First-principles data

## Ti2Mo2CN [Imm2]
PET-OMat-S (machine-learned potential) results
lowest optical phonon frequency at Γ (imaginary shown as negative): 156.5 1/cm

## Fe$_2$Ni$_3$ [Immm, orthorhombic]
EAM (force field) results
lowest optical phonon frequency at Γ (imaginary shown as negative): 65.08 1/cm

## TiSiO$_4$ [Cmmm, orthorhombic]
SevenNet-0 (machine-learned potential) results
lowest optical phonon frequency at Γ (imaginary shown as negative): 163.3 1/cm

## CoCu$_5$ [P2/m, monoclinic]
MEAM (force field) results
lowest optical phonon frequency at Γ (imaginary shown as negative): 101.5 1/cm

## Al5GaN6 [P31m]
SevenNet-l3i5+D3(BJ) (machine-learned potential) results
lowest optical phonon frequency at Γ (imaginary shown as negative): 200.9 1/cm

## HfWO$_4$ [P2$_1$/c, monoclinic]
PET-OMat-S (machine-learned potential) results
lowest optical phonon frequency at Γ (imaginary shown as negative): 93.77 1/cm

## NaAgCo$_2$O$_4$ [C2/m, monoclinic]
PET-MAD-S 1.6 (machine-learned potential) results
lowest optical phonon frequency at Γ (imaginary shown as negative): 57.72 1/cm

## Li$_4$PCl [R$\bar{3}$m, rhombohedral]
MACE-MPA-0+D3(BJ) (machine-learned potential) results
lowest optical phonon frequency at Γ (imaginary shown as negative): 85.65 1/cm

## Cd$_2$Zn$_3$S$_3$Se$_2$ [R3m, rhombohedral]
MACE-MPA-0+D3(BJ) (machine-learned potential) results
lowest optical phonon frequency at Γ (imaginary shown as negative): 26.88 1/cm

## SnZnSe$_2$ [R3m, rhombohedral]
SevenNet-l3i5+D3(BJ) (machine-learned potential) results
lowest optical phonon frequency at Γ (imaginary shown as negative): 30.58 1/cm

## TiNbGe$_2$Si$_2$ [C2, monoclinic]
PET-OMat-S (machine-learned potential) results
lowest optical phonon frequency at Γ (imaginary shown as negative): 127.5 1/cm

## WCrSi$_4$ [C2/m, monoclinic]
PBEsol results
lowest optical phonon frequency at Γ (imaginary shown as negative): 190.8 1/cm

## Sb$_4$Se$_3$Te$_3$ [C2/m, monoclinic]
PBEsol results
lowest optical phonon frequency at Γ (imaginary shown as negative): 40.56 1/cm

## Fe$_2$Co$_2$Ni [C2/m, monoclinic]
MEAM (force field) results
lowest optical phonon frequency at Γ (imaginary shown as negative): 117.8 1/cm

## HfTi3N4Cl4 [Cmm2]
PET-OMAD-S+D3(BJ) (machine-learned potential) results
lowest optical phonon frequency at Γ (imaginary shown as negative): 70.00 1/cm

## ZrPtGe$_2$ [Pmn2$_1$, orthorhombic]
PET-OMat-S (machine-learned potential) results
lowest optical phonon frequency at Γ (imaginary shown as negative): 58.18 1/cm

## Au$_4$Ag [R$\bar{3}$m, rhombohedral]
PBEsol results
lowest optical phonon frequency at Γ (imaginary shown as negative): 32.83 1/cm

## VNbO$_4$ [P$\bar{4}$2$_1$m, tetragonal]
PBE results
lowest optical phonon frequency at Γ (imaginary shown as negative): 79.16 1/cm

## Sr2HfRuO6 [I4/m, No. 87]
PBEsol results
lowest optical phonon frequency at Γ (imaginary shown as negative): -35.80 1/cm

## HfZr$_2$TiN$_2$ [Amm2, orthorhombic]
PET-OMAD-S (machine-learned potential) results
lowest optical phonon frequency at Γ (imaginary shown as negative): -87.23 1/cm

## Li$_2$Au$_5$ [C2/m, monoclinic]
PET-OMAD-S (machine-learned potential) results
lowest optical phonon frequency at Γ (imaginary shown as negative): 41.88 1/cm

## WMoN$_2$ [P$\bar{3}$m1, trigonal]
PBEsol results
lowest optical phonon frequency at Γ (imaginary shown as negative): 141.5 1/cm

## Cu$_3$In$_2$AlO$_6$ [C2/m, monoclinic]
PBEsol results
lowest optical phonon frequency at Γ (imaginary shown as negative): 72.51 1/cm

## PtInGa [F-43m]
PET-OMat-S (machine-learned potential) results
lowest optical phonon frequency at Γ (imaginary shown as negative): 118.5 1/cm

## BaYbPBr [R3m, rhombohedral]
PBE results
lowest optical phonon frequency at Γ (imaginary shown as negative): 57.45 1/cm
mean high-frequency relative permittivity: 5.878

## GeSb$_2$SeTe$_3$ [R3m, rhombohedral]
LDA results
lowest optical phonon frequency at Γ (imaginary shown as negative): 42.86 1/cm

## RuRh$_2$Co$_2$ [I4/mmm, tetragonal]
PET-OMat-S (machine-learned potential) results
lowest optical phonon frequency at Γ (imaginary shown as negative): 121.4 1/cm

## WMo2C3 [P-6m2]
PET-OMat-S (machine-learned potential) results
lowest optical phonon frequency at Γ (imaginary shown as negative): 153.9 1/cm

## MnCoPdNi [Pmm2]
MACE-MPA-0 (machine-learned potential) results
lowest optical phonon frequency at Γ (imaginary shown as negative): 124.1 1/cm

## Fe$_2$PBr [P4mm, tetragonal]
PBE+D3(BJ) results
lowest optical phonon frequency at Γ (imaginary shown as negative): 115.9 1/cm

## Nb$_2$VSi$_6$ [C222, orthorhombic]
PBEsol results
lowest optical phonon frequency at Γ (imaginary shown as negative): 145.9 1/cm

## Cd$_3$Zn$_2$Se$_4$Te [Cm, monoclinic]
PBE results
lowest optical phonon frequency at Γ (imaginary shown as negative): 38.12 1/cm